Simulation summary

With r2SCAN+rVV10, we obtain for a C atom (in C6H17N3Sn; bonded to 2 H and N) of the adsorbed product of the step O-Sn(NMe2)3* + H → O-Sn(NMe2)2(NMeCH2)* + H2 (earlier: Sn(NMe2)4 binds at O-H and loses NMe2 as HNMe2) on (101)-oriented α-cristobalite SiO2 with a single-silanol surface concentration of 4.9 × 10¹⁴ cm⁻² (coverage 0.61 × 10¹⁴ cm⁻²) (remark: the product may have lower forms) an internuclear distance of the carbon-hydrogen bond of 1.08 Å, an internuclear distance of the carbon-nitrogen bond of 1.38 Å and a z coordinate relative to the highest non-hydrogen atom of the slab without adsorbate of 3.7 Å.